Computed values

* F₆NaRb₂Ru (Fm3̄m, No. 225), (110)-oriented surface, 6.0 Å film: r²SCAN+D3(BJ) conduction band minimum below the vacuum level 3.27 eV
* AlAs₂Ga (Imm2, No. 44), (100)-oriented surface, 9.3 Å film: HSE06 hybrid DFT (remark: doubtful: this k-mesh is coarse for a metal) conduction band minimum below the vacuum level 4.64 eV
* barium hexafluoronickelate(IV), thin film exposing the (112̄0) face, about 11 Å thick: HSE12 conduction band minimum below the vacuum level 6.71 eV
* silicon(IV) sulfide, thin film exposing the (010) face, about 12 Å thick: DFT-LDA conduction band minimum below the vacuum level 3.91 eV
* Ag₂HgS₃SnTe (Cm, No. 8), (010)-oriented surface, 4.1 Å film: HSE06 hybrid DFT conduction band minimum below the vacuum level 4.60 eV
* Al₂MoO₆ (P4₂/mnm, No. 136), (001)-oriented surface, 12.9 Å film: r²SCAN-L conduction band minimum below the vacuum level 3.75 eV
* BaBiCu (I4₁md, No. 109), (110)-oriented surface, 6.6 Å film: DFT (PBEsol) conduction band minimum below the vacuum level 3.02 eV
* CaO₆SnTe (P312, No. 149), (112̄0)-oriented surface, 5.3 Å film: DFT (PBEsol) conduction band minimum below the vacuum level 5.52 eV
* AsP3 (Pm), sheet, 3 layers: HSE06+D3(BJ) (remark: doubtful) conduction band minimum below the vacuum level 3.94 eV
* Cl₂Cs₂I₂Sn (I4/mmm, No. 139), (100)-oriented surface, 13.8 Å film: r2SCAN meta-GGA conduction band minimum below the vacuum level 2.73 eV
* AlBN₂ (R3m, No. 160), (112̄0)-oriented surface, 8.5 Å film: sX-LDA conduction band minimum below the vacuum level 2.45 eV
* BeGeN₂, thin film exposing the (110) face, about 7 Å thick (on the ordered crystal's own axes), with Ca for the outermost Be: HISS+SOC conduction band minimum below the vacuum level 1.16 eV
* AlN₅Sc₂Y₂ (C2/m, No. 12), (100)-oriented surface, 14.1 Å film: HSE06 hybrid DFT conduction band minimum below the vacuum level 2.61 eV
* FrRb4H5 (Immm), (100) surface, 6.4 Å film: DFT (PBEsol) conduction band minimum below the vacuum level 1.28 eV
* CuScSrTe₃ (P2₁/m, No. 11), (010)-oriented surface, 8.4 Å film: DFT (PBEsol) conduction band minimum below the vacuum level 3.60 eV
* I₂KTl (R3̄m, No. 166), (112̄0)-oriented surface, 4.9 Å film: HSE06 hybrid DFT conduction band minimum below the vacuum level 1.77 eV